RbScSnI6 (space group P312) by r2SCAN+rVV10 shifted to the HSE06 gap => refractive index at long wavelengths 2.14, electronic permittivity 4.59, refractive index at 589 nm 2.32, birefringence at long wavelengths 0.120, birefringence at 589 nm 0.220, Abbe number 6.0
monoclinic ThIBr$_3$ (space group #12) by r2SCAN with spin–orbit coupling => valence spin splitting 0.00 meV, valence spin splitting coefficient α 0.00 eV Å, conduction spin splitting 0.00 meV, conduction spin splitting coefficient α 0.00 eV Å
Ca2CdSbP (space group Cmc21) by r2SCAN+rVV10 => field gradient Vzz (Cd) 7.65 ×10²¹ V/m², field gradient's asymmetry (Cd) 0.09, field gradient Vzz (Sb) -15.6 ×10²¹ V/m², field gradient's asymmetry (Sb) 0.47, quadrupole coupling size (Sb) 205 MHz, highest NQR line (Sb) 59.0 MHz
monoclinic C$_{12}$H$_{17}$NO$_4$S (space group #4) by r2SCAN+rVV10 => formation energy -0.26 eV per atom
rhombohedral Ba$_2$RhCuGa$_6$ (space group #166) by r2SCAN => wavelength (dip in reflectance) 690 nm, reflectance (dip in reflectance) 54 %
Rb2CrCl5·H2O (space group Pnma) by r2SCAN+U => electrons per atom (filled shells, Rb 4p) 6.0, band centre from the valence band top (filled shells, Rb 4p) -8.46 eV, electrons per atom (filled shells, Cr 3d) 4.2, band centre from the valence band top (filled shells, Cr 3d) -1.64 eV, electrons per atom (filled shells, O 2p) 5.0, band centre from the valence band top (filled shells, O 2p) -5.07 eV
rhombohedral La$_6$Al$_7$ (space group #166) by r2SCAN => formation energy -0.42 eV per atom
monoclinic RbK₂CuF₆ (space group P2₁/c) by r2SCAN => mean Bader charge (Rb) 0.91 e, mean Bader charge (K) 0.90 e, mean Bader charge (Cu) 1.75 e, mean Bader charge (F) -0.74 e